Ni3RhSi2 in Pmc21 was studied in r2SCAN, where its mean Bader basin volume (Ni) equals 11.2 Å³, its mean Bader basin volume (Rh) equals 15.2 Å³ and its mean Bader basin volume (Si) equals 10.0 Å³.

Ba<sub>2</sub>Mg<sub>3</sub> in Fdd2 was studied in r2SCAN, where its mean Bader basin volume (Ba) equals 37.5 Å³ and its mean Bader basin volume (Mg) equals 40.9 Å³.

Sc<sub>5</sub>In in Cm was studied in r2SCAN, where its mean Bader basin volume (Sc) equals 20.6 Å³ and its mean Bader basin volume (In) equals 37.1 Å³.

Within r2SCAN, Sc3SnC in Pm-3m is found to have a mean Bader basin volume (Sc) of 11.6 Å³, a mean Bader basin volume (Sn) of 39.9 Å³ and a mean Bader basin volume (C) of 17.8 Å³.

Within r2SCAN, Pt<sub>3</sub>Zn<sub>2</sub>Ga in P-3m1 is found to have a mean Bader basin volume (Pt) of 18.6 Å³, a mean Bader basin volume (Zn) of 10.0 Å³ and a mean Bader basin volume (Ga) of 10.4 Å³.

Within r2SCAN, Hf2Ni2SnGe in Pm is found to have a mean Bader basin volume (Hf) of 14.5 Å³, a mean Bader basin volume (Ni) of 16.3 Å³, a mean Bader basin volume (Sn) of 23.2 Å³ and a mean Bader basin volume (Ge) of 20.7 Å³.

Within r2SCAN, RbPaIrO6 in Imma is found to have a mean Bader basin volume (Rb) of 31.1 Å³, a mean Bader basin volume (Pa) of 15.9 Å³, a mean Bader basin volume (Ir) of 10.5 Å³ and a mean Bader basin volume (O) of 16.0 Å³.

Within r2SCAN+U, double perovskite Sr<sub>2</sub>FeIrO<sub>6</sub> in C2/m is found to have a mean Bader basin volume (Sr) of 15.6 Å³, a mean Bader basin volume (Fe) of 7.3 Å³, a mean Bader basin volume (Ir) of 10.8 Å³ and a mean Bader basin volume (O) of 12.1 Å³.

Ca<sub>2</sub>Pt<sub>6</sub>P in C2/m was studied in r2SCAN, where its mean Bader basin volume (Ca) equals 11.9 Å³, its mean Bader basin volume (Pt) equals 20.1 Å³ and its mean Bader basin volume (P) equals 12.3 Å³.

In<sub>2</sub>Ga<sub>6</sub>Al in Cmmm was studied in r2SCAN, where its mean Bader basin volume (In) equals 22.9 Å³, its mean Bader basin volume (Ga) equals 21.3 Å³ and its mean Bader basin volume (Al) equals 10.9 Å³.

Within r2SCAN, ZrCuAuIn in F-43m is found to have a mean Bader basin volume (Zr) of 14.3 Å³, a mean Bader basin volume (Cu) of 16.2 Å³, a mean Bader basin volume (Au) of 23.2 Å³ and a mean Bader basin volume (In) of 18.2 Å³.

Within r2SCAN, RhPt<sub>3</sub>Si<sub>4</sub> in Pm is found to have a mean Bader basin volume (Rh) of 16.6 Å³, a mean Bader basin volume (Pt) of 19.7 Å³ and a mean Bader basin volume (Si) of 10.5 Å³.

Within r2SCAN+rVV10, Ra(H<sub>2</sub>S)(SH)<sub>2</sub> in Pmc2<sub>1</sub> is found to have a mean Bader basin volume (Ra) of 31.4 Å³, a mean Bader basin volume (H) of 6.6 Å³ and a mean Bader basin volume (S) of 32.2 Å³.

Ni<sub>7</sub>In<sub>3</sub> in C2/m was studied in r2SCAN, where its mean Bader basin volume (Ni) equals 12.4 Å³ and its mean Bader basin volume (In) equals 14.8 Å³.

Within r2SCAN, Ti<sub>12</sub>Zn<sub>3</sub>Sb in Pmmm is found to have a mean Bader basin volume (Ti) of 14.2 Å³, a mean Bader basin volume (Zn) of 22.0 Å³ and a mean Bader basin volume (Sb) of 27.8 Å³.

Li<sub>2</sub>CaOsO<sub>6</sub> in P2<sub>1</sub>/c was studied in r2SCAN, where its mean Bader basin volume (Li) equals 3.2 Å³, its mean Bader basin volume (Ca) equals 11.8 Å³, its mean Bader basin volume (Os) equals 8.7 Å³ and its mean Bader basin volume (O) equals 13.9 Å³.

Zr<sub>2</sub>Au<sub>3</sub> in I4/mmm was studied in r2SCAN, where its mean Bader basin volume (Zr) equals 14.1 Å³ and its mean Bader basin volume (Au) equals 22.8 Å³.

Within r2SCAN+rVV10, MgSb in Pbca is found to have a mean Bader basin volume (Mg) of 7.4 Å³ and a mean Bader basin volume (Sb) of 46.2 Å³.

Within r2SCAN, BiAlO<sub>3</sub> in Pmc2<sub>1</sub> is found to have a mean Bader basin volume (Bi) of 17.3 Å³, a mean Bader basin volume (Al) of 3.3 Å³ and a mean Bader basin volume (O) of 12.6 Å³.

Fe3B7O13I in R3c was studied in r2SCAN+U, where its mean Bader basin volume (Fe) equals 11.0 Å³, its mean Bader basin volume (B) equals 1.2 Å³, its mean Bader basin volume (O) equals 11.8 Å³ and its mean Bader basin volume (I) equals 35.5 Å³.

LaCuSiN in P4/nmm was studied in r2SCAN, where its mean Bader basin volume (La) equals 19.9 Å³, its mean Bader basin volume (Cu) equals 14.2 Å³, its mean Bader basin volume (Si) equals 12.9 Å³ and its mean Bader basin volume (N) equals 16.1 Å³.

Within r2SCAN, Ca3Mn3N5 in P-1 is found to have a mean Bader basin volume (Ca) of 12.7 Å³, a mean Bader basin volume (Mn) of 10.1 Å³ and a mean Bader basin volume (N) of 15.7 Å³.

Within r2SCAN, Sm<sub>5</sub>Ru<sub>2</sub> in C2/c is found to have a mean Bader basin volume (Sm) of 24.8 Å³ and a mean Bader basin volume (Ru) of 33.3 Å³.

C4H6EuN3O7 in P3221 was studied in r2SCAN+rVV10, where its mean Bader basin volume (Eu) equals 14.8 Å³, its mean Bader basin volume (C) equals 6.7 Å³, its mean Bader basin volume (O) equals 15.9 Å³, its mean Bader basin volume (N) equals 12.2 Å³ and its mean Bader basin volume (H) equals 2.0 Å³.